Simulation summary

Q: What does PBEsol on HSE06 geometries give for oxygen-site tellurium (TeO) in alpha-quartz SiO₂ (charge +1, spin 1/2, about C1 symmetry, nucleus: O with 2 Si at 1.59 to 1.63 Å, 3.19 Å from the atom with the most spin)?
A: The Fermi contact hyperfine coupling a_iso of ¹⁷O is -0.48 MHz, the ¹⁷O anisotropic HFCC A_aniso (A∥ = A_iso + 2A_aniso) is -3.03 MHz, the CQ(¹⁷O) is -4.93 MHz and the net spin within the atom's Voronoi cell is 0.021 electrons.

Q: What does rev-vdW-DF2 give for the transition state for diffusion of H into the ferromagnetic Co(0001) surface (the most weakly bound atom of an adsorbed layer of 10.5 H atoms/nm² (5 per cell), with the others left on the surface, between its most stable site up to 2.15 Å deep and that 2.15 to 4.3 Å deep)?
A: The maximum displacement d_max of any host atom in response to all H in the supercell is 0.29 Å and the substrate deformation energy per supercell caused by all its H atoms is 0.41 eV.

Task: estimate the r²SCAN result for nitrogen-site indium (In(N)) in VN in P6̄m2, hexagonal (remark: a structure wasn't relaxed in its final electronic state).
Answer: partial charge on indium from Bader analysis -0.09 e, atomic magnetic moment of indium 0.2 μB, Ω_rel 19.4 Å³, shortest In-V interatomic distance 2.31 Å and shortest In-N interatomic distance 2.67 Å

Q: What does RPBE//r²SCAN+rVV10 give for the ligand transfer F* + Sn(acac)2 → acac* + SnF(acac), which hands acac to a top Mg atom (originally bonded to 5 F) on MgF2(110) (1.58 nm² cell) (remark: not checked against measurements)?
A: The energy of adsorption before the reaction step (negative if bound) is 0.57 eV, the net reaction energy including product desorption, relative to the separated reactants is -0.18 eV, the ΔE from separated reactants to adsorbed products, prior to desorption is 1.55 eV and the product desorption energy is -1.73 eV.

Q: What does DD-PBE0 give for hydrogen interstitial defect in a-In-Sn-O, In/Sn = 5/1 (155-atom supercell, sample 3, EF at the CBM, referenced to ½H₂) (remark: a learned potential made the glass; the activation energy is too high, to judge by measurements on In-Ga-Zn oxides)?
A: The E_f + Em (lowest formation energy, long-range migration barrier), q = +1 is -0.04 eV.

Task: estimate the PBEsol ΔSCF on r²SCAN+rVV10 geometries result for a Si atom (in C4H11O3Si; bonded to 3 O, and to 2 O of the surface) of the adsorbed product of the step O-Si(OEt)3* + H2O → O-Si(OH)(OEt)2* + EtOH (earlier: Si(OEt)4 binds at O-H and loses OEt as EtOH) on OH-terminated m-HfO₂(1̄11) (terminal OH: 2.3 nm⁻², bridging OH: 2.3 nm⁻²) (θ = 0.76 nm⁻²) (remark: not checked against measurements; the product may have lower forms).
Answer: core-level Si 2p3/2 binding-energy shift (relative to Si bonded to 4 O in gaseous Si(OEt)4) -0.32 eV

Task: estimate the PBE0-D3(BJ)/SMD//B3LYP-D4 with 12 explicit outer waters result for the protolytic equilibrium [Pb(C₆H₄O₂)(H₂O)₂] ⇌ H⁺ + [Pb(C₆H₄O₂)(OH)]⁻ + H₂O in aqueous medium (ligand, in any protonation state: catecholate) (remark: the same calculation in ωB97M-V/SMD missed its lab check; the method's mean absolute error on like measurements is 2.2 log units).
Answer: acid ionization constant (pK_a) at 25 °C 9.0

Task: estimate the LAK on r²SCAN geometries result for Zn₂SnO₄ (P₄₁₂₂) with 12.5% of the Zn sites occupied by Ga (3.1×10²¹ cm⁻³) (periodic supercell, dopant charge state q = 0, site next to 6 O, undoped r2SCAN cell parameters, site point group 2, SOC not included) (remark: the same calculation in HSE06 missed its lab check; another form is close in energy, and other methods may prefer it).
Answer: band-filling shift of the absorption edge for as many electrons in the rigid bands of the dopant-free host 1.902 eV, optical effective mass m*_opt from rigidly filling the undoped host's conduction band with as many electrons 0.575 m₀ and unscreened plasma energy Ep for an equal density of conduction electrons in the frozen band structure of the undoped crystal 2.72 eV

Task: estimate the HSE result for oxygen-site fluorine next to zirconium-site lanthanum (FO–LaZr) in ZrSiO₄ in I4₁/amd, tetragonal (ground-state configuration in each charge state) (remark: the supercell may bias an open shell's anisotropy; not checked against measurements).
Answer: biaxial strain coefficient of the formation energy ((001) plane, tensile strain positive) in charge state +1, Fermi energy at the valence-band maximum -261 meV/%, rate of change of the formation energy with uniaxial-stress tensile strain along [100], q = +1, Fermi energy at the valence band edge, lowest value over orientations -152 meV/% and max. dE_f/dε over orientations (uniaxial stress ∥ [100], tensile ε > 0, q = +1, EF = E_VBM) -98 meV/%

Q: What does HSE give for gallium-site zirconium next to the oxygen self-interstitial (Zr(Ga)–Oᵢ) in beta-Ga₂O₃ (charge 0, spin 1/2, on the Ga site with 6 O at a mean 2.00 Å, about C1 symmetry, nucleus: Ga with 5 O at 1.86 to 2.00 Å, 2.0 Å from the atom with the most spin) (remark: this charge is never the stable one; the isotropic part lacks core polarization)?
A: The A_iso(⁶⁹Ga) is -92.0 MHz and the dipolar hyperfine coupling T(⁶⁹Ga) (A∥ = A_iso + 2T) is -2.30 MHz.

Q: What does r²SCAN+rVV10 on r²SCAN geometries give for one impact of a neutral 25 eV Ar atom on Si(100)-(2×1) dimer rows capped with one H per dimer atom, 6.8 H per nm² swapped for F (incidence normal to the surface, impact site 0.1 Å from the uppermost Si atom, passing 0.59 Å from F sitting 1.5 Å above the top and 0.10 Å from Si sitting at the top, target at 0 K) (remark: not checked against measurements; one trajectory, not a mean)?
A: The net energy change of the relaxed slab plus any departed species at rest, relative to the pristine slab and the free projectile is 3.21 eV.

Task: estimate the PBEsol on HSE06 geometries result for C on Si's site next to Ti on Si's site in 4H-SiC in P63mc (4H polytype, charge -1, spin 1/2, on the quasi-cubic site of Si and the quasi-cubic site of Si, about C1 symmetry, nucleus: C with 3 Si at 1.84 to 1.85 Å and 1 Ti at 2.10 Å, 2.1 Å from the atom with the most spin).
Answer: ¹³C Fermi contact term a -6.07 MHz, dipolar part of the ¹³C hyperfine interaction, (A∥ − A_iso)/2 0.41 MHz and net spin within the atom's Voronoi cell 0.001 electrons

Task: estimate the PBEsol on r²SCAN geometries result for interstitial palladium (Pdᵢ) in Mo₂C in Pbcn, orthorhombic (remark: not checked against measurements).
Answer: E_sol(Pd) vs. bulk Pd 5.34 eV

Q: What does r²SCAN give for a Zn atom (bonded to 4 O; 2.59 Å from the defect) at interstitial H (charge -1; as a hydroxyl; nearest metals Ga at 2.4 Å, Zn at 2.5 Å, Zn at 2.6 Å, Zn at 2.6 Å and Ga at 2.7 Å) in non-crystalline Ga-Zn oxide of metal composition Ga:Zn = 2:1 (remark: such values missed their lab check; a learned potential made the glass; metals trap two of the electrons; includes a lasting rearrangement of the glass)?
A: The C_Q(⁶⁷Zn) is -15.7 MHz and the electric-field-gradient (EFG) asymmetry η is 0.77.

Q: What does r²SCAN ΔSCF on r²SCAN+rVV10 geometries give for a Cl atom (bonded to Ta) of intact adsorbed TaCl5 on β-Si3N4(0001) with 6.0 NH2 and 6.0 NH per nm² (coverage 0.67 per nm²) (remark: not checked against measurements; a bond of the surface opens)?
A: The Cl 2p3/2 core-level shift vs. the mean of the 5 Cl atoms bonded to Ta in gas-phase TaCl₅ is -4.53 eV, the initial-state part of the Cl 2p3/2 BE shift, referenced to Cl bonded to Ta in gaseous TaCl₅, mean over 5 such atoms is -3.51 eV and the ΔEFS(Cl 2p3/2) relative to the mean over 5 Cl atoms bonded to Ta in gaseous TaCl₅ is -1.02 eV.

Task: estimate the PBEsol on HSE06 geometries result for gallium-site iron next to interstitial fluorine (Fe(Ga)–Fᵢ) in wurtzite GaN (charge -1, spin 5/2, about Cs symmetry, nucleus: Ga with 4 N at 1.94 to 1.96 Å, 3.2 Å from the atom with the most spin, mean of 3 alike).
Answer: CQ(⁶⁹Ga) -2.81 MHz and net spin within the atom's Voronoi cell 0.013 electrons